When the (101) surface of SrCd2 in Imma (ending in 2 Cd over Sr) is calculated with r2SCAN meta-GGA, the work function Φ is 3.9 eV. We ran r2SCAN meta-GGA on the (310) facet of Ga-1212 (Sr2YCu2GaO7) (terminated by Cu over SrO2) and found that its work function Φ is 4.6 eV. We ran r2SCAN meta-GGA on the (10-11) facet of Ca2Zn6Ga in P-3m1, No. 164 (terminated by Ca over Zn) and found that its work function Φ is 2.7 eV. We ran r2SCAN meta-GGA on the (201) facet of La2MgPd2 in P4/mbm, No. 127 (terminated by Pd over La) and found that its work function Φ is 3.0 eV. When the (100) facet of ScAu2In in Fm-3m, No. 225 (terminated by ScIn over 2 Au) is calculated with r2SCAN meta-GGA, the work function Φ is 3.8 eV. We ran r2SCAN meta-GGA on the (001) facet of HfAu3 in Pmmn, No. 59 (terminated by 2 Au over HfAu) and found that its work function Φ is 4.6 eV. When the (0001) facet of MnTa4S8 in P6_3/mmc, No. 194 (terminated by a half-occupied layer of Mn over 4 S) is calculated with r2SCAN meta-GGA, the work function Φ is 4.3 eV. We ran r2SCAN meta-GGA on the (100) facet of AgCu3V4O12 in Im-3, No. 204 (terminated by a half-occupied layer of V over 4 O) and found that its work function Φ is 5.8 eV. When the (110) facet of Co3CuN in Pm-3m, No. 221 (terminated by a half-occupied layer of Co over CoCuN) is calculated with r2SCAN meta-GGA, the work function Φ is 4.6 eV. We ran r2SCAN meta-GGA on the (100) facet of Cr3Ir in Pm-3n, No. 223 (terminated by a half-occupied layer of Cr over Cr2Ir) and found that its work function Φ is 4.3 eV. We ran r2SCAN meta-GGA on the (111) facet of Ni9AlB8 in Cmcm, No. 63 (terminated by B over 3 B) and found that its work function Φ is 5.3 eV. We ran r2SCAN meta-GGA on the (001) surface of Y2NiPt3Ge4 in P-4m2 (ending in Y over Ge) and found that its work function Φ is 2.6 eV.